Computed values

The N_O–Si_Al center in sapphire (alumina) (charge 0) was studied in DFT-r2SCAN, where its net Bader charge of one oxygen atom located 2.1 Å from the centre of the defect equals -1.67 e, its average Bader charge of 3 O atoms 2.2 Å from the defect center equals -1.67 e, its net Bader charge of one aluminum atom located 2.2 Å from the centre of the defect equals 2.50 e, its net Bader charge of one aluminum atom located 2.4 Å from the centre of the defect equals 2.49 e, its net Bader charge of one aluminum atom located 2.6 Å from the centre of the defect equals 2.50 e and its average Bader charge of 2 O atoms 2.8 Å from the defect center equals -1.67 e.
Within r2SCAN on r2SCAN+rVV10 geometries, an O atom (bonded to C; 2.9 Å above the adsorbate-free surface's top heavy atom; one of 2 alike) of intact adsorbed Mo(CO)6 on bare, unpassivated (1̄11) surface of the monoclinic polymorph of HfO₂ (coverage 0.76 per nm²) is found to have an O Bader charge (ground state) of -1.15 e, a Bader charge of O with the core hole (hole charge included) of -0.69 e, a ΔN_Bader of the adsorbate (core-hole state minus ground state, overestimates charge transfer) of 0.14 and a highest minus lowest initial-state O 1s core-level shift (CLS) among like atoms of 0.12 eV.
Within r2SCAN on r2SCAN+rVV10 geometries, a surface O atom (bonded to H and Si, and to Zn of the adsorbate; donating an H bond to O; level with the adsorbate-free surface's top heavy atom; one of 2 alike) beside intact adsorbed ZnCl2 on α-cristobalite SiO2(101) with 4.9 single silanols per nm² (coverage 0.61 per nm²) is found to have an O Bader charge (ground state) of -1.45 e, a Bader charge of O with the core hole (hole charge included) of -0.89 e and a highest minus lowest initial-state O 1s core-level shift (CLS) among like atoms of 0.13 eV.
Within r2SCAN on r2SCAN+rVV10 geometries, an O atom (in ClMoO2; bonded to Mo) of reacted MoO2Cl2 (split into ClMoO2 (on Ga and O) and Cl (on Zn)) on bare, unpassivated amorphous InGaZnO₄ (coverage 0.86 per nm²) (remark: one small patch, and a learned potential made the glass; other products may be lower) is found to have an O Bader charge (ground state) of -0.74 e.
Within DFT-r2SCAN, the Si_Zr–Oᵢ center in baddeleyite (zirconia) (charge -2, on the O site with 3 Zr at 2.05 to 2.16 Å, atom: O with 3 Zr at 2.05 to 2.34 Å and 4 O at 2.44 to 2.65 Å, part of the defect) is found to have a net Bader charge on O in the ground state of -1.28 e.
The N_O–Hᵢ center in monoclinic gallium oxide (charge 0, on the O site with 3 Ga at 1.84 to 1.94 Å, atom: O with 3 Ga at 1.86 to 1.98 Å, 1.7 Å from the defect) was studied in DFT-r2SCAN, where its net Bader charge on O in the ground state equals -1.30 e and its shift in the QTAIM atomic charge of O from its value in the defect-free crystal equals 0.00 e.
Within DFT-r2SCAN, Si on Sn's site in rutile SnO2 (space group P42/mnm) (charge 0) is found to have an average Bader charge of 4 O atoms 1.8 Å from the defect center of -1.39 e, an average Bader charge of 2 O atoms 1.9 Å from the defect center of -1.38 e, an average Bader charge of 2 Sn atoms 3.1 Å from the defect center of 2.56 e, an average Bader charge of 4 Sn atoms 3.6 Å from the defect center of 2.56 e, an average Bader charge of 2 O atoms 3.6 Å from the defect center of -1.28 e and a net Bader charge of one oxygen atom located 3.7 Å from the centre of the defect of -1.28 e.
Within r2SCAN on r2SCAN+rVV10 geometries, an O atom (in O2; bonded to O, and to Si of the surface) of reacted O3 (split into O (on Si) and O2 (on N and Si)) on pristine β-Si₃N₄(0001) (coverage 0.67 per nm²) (remark: the surface is metastable, as it has a lower form; other products may be lower; less sure, as electrons probably drifted into a level that the hole pulls down) is found to have a Bader charge of O with the core hole (hole charge included) of -0.60 e and a ΔN_Bader of the adsorbate (core-hole state minus ground state, overestimates charge transfer) of 0.71.
Within DFT-r2SCAN, the Al_Zr–Hᵢ center in HZO (space group Pc) (polar orthorhombic phase, Hf and Zr in alternate (001) planes, charge -2) is found to have a net Bader charge of one oxygen atom located 2.6 Å from the centre of the defect of -1.42 e, a net Bader charge of one zirconium atom located 2.8 Å from the centre of the defect of 2.66 e, an O QTAIM charge (single atom, 3.1 Å from the defect centre, lower-valued of 2 site types there) of -1.42 e, a q_Bader(O) for one atom 3.1 Å from the defect center (higher of 2 distinct values at this distance) of -1.33 e, an average Bader charge of 2 O atoms 3.3 Å from the defect center of -1.36 e and a net Bader charge of one oxygen atom located 3.4 Å from the centre of the defect of -1.39 e.
An O atom (bonded to C, and to 2 Mo of the surface; one of 2 alike) of intact adsorbed CoCp(CO)2 on bare Mo(110) surface (coverage 0.89 per nm²) was studied in r2SCAN on r2SCAN+rVV10 geometries, where its O Bader charge (ground state) equals -1.16 e, its Bader charge of O with the core hole (hole charge included) equals -0.77 e and its ΔN_Bader of the adsorbate (core-hole state minus ground state, overestimates charge transfer) equals 0.81.
An O atom (in ClMoO2; bonded to Mo; one of 2 alike) of the adsorbed product of the step N-H* + MoO2Cl2 → N-MoO2Cl* + HCl on Si(100)-(2×1) with one NH₂ and one H coadsorbed on each dimer in a non-alternating arrangement along the row (coverage 0.85 per nm²) was studied in r2SCAN on r2SCAN+rVV10 geometries (remark: the product may have lower forms), where its O Bader charge (ground state) equals -0.86 e.
An O atom (bonded to 3 Al of the surface; one of 3 alike) of reacted O3 (split into 3 × O (on Al)) on bare Al(111) surface (coverage 0.91 per nm²) was studied in r2SCAN on r2SCAN+rVV10 geometries (remark: other products may be lower), where its O Bader charge (ground state) equals -1.75 e, its Bader charge of O with the core hole (hole charge included) equals -1.05 e and its ΔN_Bader of the adsorbate (core-hole state minus ground state, overestimates charge transfer) equals 0.34.
An O atom (bonded to C and Hf; one of 2 alike) of intact adsorbed Hf(OMe)4 on bare Cu(111) surface (coverage 1.14 per nm²) was studied in r2SCAN on r2SCAN+rVV10 geometries, where its O Bader charge (ground state) equals -1.17 e and its highest minus lowest initial-state O 1s core-level shift (CLS) among like atoms equals 0.33 eV.
Au_In in bixbyite indium oxide (space group Ia3̄) (charge 0, on the In site with 6 O at 2.13 to 2.23 Å, atom: O with 1 Au at 1.99 Å and 3 In at 2.22 to 2.25 Å, 2.0 Å from the defect) was studied in DFT-r2SCAN, where its net Bader charge on O in the ground state equals -1.10 e and its shift in the QTAIM atomic charge of O from its value in the defect-free crystal equals 0.19 e.
Within DFT-r2SCAN, O substituting for Si at the (110) stacking fault in tungsten disilicide (space group I4/mmm) (with a shift of 1/4[1-11]) is found to have a Bader charge on O at the site closest to the fault plane of -1.46 e, a dNN(O), site closest to fault plane of 1.715 Å, a QTAIM charge of O at a site remote from the fault of -1.43 e, a nearest-neighbor distance of O far from the fault of 1.742 Å and a V_rel (far from the fault) of 0.1 Å3.
Within DFT-r2SCAN, an O atom (bonded to 1 Si at 1.64 Å and 2 Mo at 2.15 to 2.16 Å; 1.6 Å into the amorphous SiO2 from the electrode's outer plane) in a stack of Mo(110)/a-SiO₂/Mo(110) (+1.8 O/nm²) (remark: one small model of the interface; the stack has a lower, rebuilt form) is found to have an O Bader charge (ground state) of -1.47 e and an occupancy gain of the atom carrying the core hole (states within about ±1 eV of EF) of -0.03.